| compound | space group | case | theory | remark | result | experiment |
|---|---|---|---|---|---|---|
| Cu4 K1 S3 | P4/mmm, #123 | - | DFT-PBEsol | - | atomic volume 16.7 Å³ per atom | - |
| Ag1 Cd1 La1 P2 | P3m1, #156 | - | LAK | doubtful: it includes the strain energy of another functional's geometry | ΔEf -0.81 eV atom⁻¹ | - |
| Ag1 F2 | P2₁/c, #14 | +0.5% isotropic strain within the (001) plane | PET-OMat-S (machine-learned potential) | - | minimum optical phonon frequency ω_min at the Γ point (imaginary modes negative) 57.36 cm^-1 | - |
| rock-salt AgCl | Fm3̄m, #225 | [111] axis strained uniaxially by +1.6% | GFN1-xTB (tight binding) | - | theoretical minimum vertical band gap 3.128 eV | unstrained AgCl (Fm-3m): smallest direct gap 5.15 eV |